DFT results

HfZrTiS3Se3 (Cm) / vdW-DF2 (remark: doubtful: it includes the strain energy of another functional's geometry) / E$_{form}$: -1.49 eV/atom